- wurtzite AlN (P63mc), Zn on Al's site next to a vacancy of N, charge -2: DFT (r2SCAN) (remark: leaves out electrons in basins with no nucleus) avg. Bader charge (2 N sites, 3.1 Å from defect center) -2.41 e, avg. Bader charge (2 Al sites, 3.2 Å from defect center) 2.41 e, Bader charge of one Al atom 3.3 Å from the defect center 2.41 e, avg. Bader charge (2 N sites, 3.4 Å from defect center) -2.44 e, avg. Bader charge (2 N sites, 3.5 Å from defect center) -2.42 e
- gallium(III) nitride, hydrogen–scandium defect pair (H_i–Sc_Ga), charge +1, atom: N with 1 H at 1.03 Å, 3 Ga at 2.05 to 2.06 Å and 1 Sc at 2.15 Å, 1.0 Å from the defect: DFT (r2SCAN) QTAIM atomic charge of N in the ground state -1.63 e, Bader charge difference Δq of N (defective minus pristine crystal) -0.02 e
- bare (0001) β-Si3N4, surface N atom (bonded to H and 2 Si; 0.3 Å below the adsorbate-free surface's top heavy atom) beside reacted C2H6 (split into C2H5 (on Si) and H (on N)), 0.67 nm⁻² coverage: r2SCAN on r2SCAN+rVV10 geometries (remark: the surface is metastable, as it has a lower form; other products may be lower) Q_Bader of N (ground state) -1.96 e, Bader charge on N in the core-hole state, including the charge of the hole -1.55 e
- fluorinated m-HfO2(-111) slab with 18.3 F atoms per nm² of surface, N atom (bonded to H, N and C) of intact adsorbed benzotriazole, 0.76 nm⁻² coverage: r2SCAN on r2SCAN+rVV10 geometries (remark: the surface is metastable, as it has a lower form; a bond of the surface opens) Q_Bader of N (ground state) -0.81 e, Bader charge on N in the core-hole state, including the charge of the hole -0.95 e, Bader electrons gained by the adsorbate upon core-hole creation (overestimates the charge transfer) 0.15
- chlorinated α-Al2O3(0001), with 5.1 terminal Cl and 5.1 bridging OH per nm², N atom (in C4H13N2Si; bonded to 2 C and Si) of the adsorbed product of the step O-H* + SiH(NMe2)3 → O-SiH(NMe2)2* + HNMe2, coverage 0.73 per nm²: r2SCAN on r2SCAN+rVV10 geometries (remark: the product may have lower forms) Q_Bader of N (ground state) -1.61 e, Bader charge on N in the core-hole state, including the charge of the hole -1.36 e, Bader electrons gained by the adsorbate upon core-hole creation (overestimates the charge transfer) 0.14